Computed values

TiIr15 [Im-3m], no spin | r²SCAN | enthalpy of formation: -0.16 eV per atom
Na4P2Se6 [P-1] | r2SCAN+rVV10 | enthalpy of formation: -0.84 eV per atom
Al2Be11Si11P24 [P1] | LAK | enthalpy of formation: -0.47 eV per atom
Ta9S [Amm2] | r2SCAN+D4 | enthalpy of formation: -0.18 eV per atom